Simulation summary

formula, space group, functional, result
ordered Sr0.5Ca0.5O, I4_1/amd, PBEsol+D3(BJ), calculated band gap 3.3 eV
In2AlP3, P-3m1, hybrid DFT (HSE06), calculated band gap 0.0 eV
Nb2CoIr, P4/mmm, hybrid DFT (HSE06), density of states within about 0.4 eV of the Fermi level 0.739 states/eV per atom; highest zone-centre vibration of the computed cell 268.8 cm⁻¹; energy of mixing from NbIr and NbCo in the P4/mmm structure 2.069 meV/atom
Ga5AlSb4As2, P3m1, DFT (PBEsol), lowest optical phonon at the zone centre (negative if imaginary) 29.43 cm⁻¹